{"compound": "Ir1 K1 O2 (0001) surface", "space_group": "#166", "method": "r2SCAN meta-GGA", "WF [eV]": 2.00}
{"compound": "skutterudite IrP₃", "method": "r2SCAN meta-GGA", "ρ_calc [g cm⁻³]": 7.28, "formation energy with respect to competing phases [meV per atom]": -125, "cohesive energy per atom [eV per atom]": 5.07, "measured": "density 7.36 g/cm³ (skutterudite)"}
{"compound": "Ca2InO(OH)3", "space_group": "P-3m1", "method": "r2SCAN meta-GGA", "formation enthalpy [eV per atom]": -1.93}
{"compound": "Hf3 O16 V4", "space_group": "#2", "system": "temperature: 300", "method": "r²SCAN+U", "κL along c at 300 K (r2SCAN+U, phonon BTE) [W m⁻¹ K⁻¹]": 2.47}
{"compound": "Se4 Ti3", "space_group": "#176", "method": "r²SCAN+D4", "formation enthalpy [eV per atom]": -1.38}
{"compound": "beta-Ge3N4", "space_group": "P63/m", "method": "r2SCAN meta-GGA", "modulus of elasticity in shear [GPa]": 88, "elastic modulus (E) [GPa]": 230, "measured": "Ge3N4 (γ, spinel, Fd-3m): shear modulus 141 GPa (nanoindentation)"}
{"compound": "MgSb2As2Te6I2", "space_group": "C2221", "system": "no spin", "method": "r2SCAN meta-GGA", "ρ_calc [g cm⁻³]": 5.29, "cohesive energy per atom [eV per atom]": 2.49}
{"compound": "Ag1 Ge1 In1 Te4", "space_group": "#82", "method": "r2SCAN meta-GGA", "formation enthalpy [eV per atom]": -0.23}
{"compound": "Se1 Si1", "space_group": "#63", "method": "rev-vdW-DF2", "net spin moment [Bohr magnetons per atom]": 0.00}
{"compound": "As1 Li1 Te2", "space_group": "#12", "method": "r²SCAN+rVV10", "formation enthalpy [eV per atom]": -0.37}
{"compound": "Hf₂TlC MAX phase", "method": "r2SCAN meta-GGA", "volume per atom [Å^3/atom]": 17.8}
{"compound": "Pb1 Te3", "space_group": "#123", "method": "r²SCAN+rVV10", "photon-energy span of the hyperbolic band [eV]": 0.00, "CIELAB chroma": 7, "CIELAB L*": 87, "a*": -5, "color coordinate b*": -5, "smallest eigenvalue of the plasma frequency tensor [eV]": 7.52}
{"compound": "Mg1 O1 Y3", "space_group": "#221", "method": "isotropic Eliashberg theory in r²SCAN", "Tc (isotropic Migdal–Eliashberg) [K]": 0.0}
{"compound": "Fe3 Ni1 (134̄1) surface", "space_group": "#166", "method": "r2SCAN meta-GGA", "surface formation energy [J/m2]": 2.57}
{"compound": "Ce1 Hf7 O16", "space_group": "#3", "system": "temperature: 300", "method": "r2SCAN meta-GGA", "lattice contribution to the c-axis thermal conductivity at 300 K from Boltzmann transport theory at the r2SCAN level [W m⁻¹ K⁻¹]": 6.96}
{"compound": "Al3 La3 Li1 Se12 Te2 Y3 (112̄1) surface", "space_group": "#143", "method": "r²SCAN+rVV10", "surface formation energy [J/m2]": 0.72}